Computed values

4H-carborundum (P6₃mc), -2.4% strain along the [0001] axis, no transverse cell relaxation by DFT-PBEsol => static relative permittivity 10.5; vs lab value: unstrained SiC (4H, P63mc): static permittivity = 10
ordered Mg₀.₇₅Zn₀.₂₅O (Pm3̄m), under +1.5% shear between [001] and [110] by DFT-PBEsol => static relative permittivity 12.8
ordered AlP₀.₅As₀.₅ (R3m), -2.4% (0001) biaxial strain by DFT-PBEsol => static relative permittivity 10.8
wurtzite AlN (P63mc), +1.5% uniaxial strain along [11-20], other dimensions held by DFT-PBEsol => static relative permittivity 8.8; vs lab value: unstrained AlN (2H, P63mc): static permittivity = 8.5
aluminium antimonide (F4̄3m) by DFT-PBEsol => static relative permittivity 13.3; vs lab value: static permittivity = 11 (zincblende)
tetragonal lithium indate, (001) in-plane biaxial strain of +2.4%, no out-of-plane cell relaxation by DFT-PBEsol => static relative permittivity 29.2
CaCl2 (Fm-3m), +3.38% shear strain between [110] and [001] by PW91 => static relative permittivity 11.0; vs lab value: unstrained CaCl2 (deformed rutile, Pnnm): static permittivity = 10.5
LiBPbO₄ (I4̄), lattice fixed to that of LiBGeO₄ by DFT-PBEsol => static relative permittivity 11.6
fluorite-type strontium dichloride (Fm3̄m), +2% (001) biaxial strain by DFT-PBE => static relative permittivity 9.5; vs lab value: unstrained SrCl2 (Fm-3m): static permittivity = 9.2 (at 3.75 MHz)
SnSi3C4 (P-43m), -1.6% uniaxial strain along [111] by DFT (LDA) => static relative permittivity 11.4
Mg₄CdZnO₆ (P2/m) by DFT-PBEsol => static relative permittivity 16.5
LiAsF6 (R-3) by DFT-PBEsol => static relative permittivity 5.7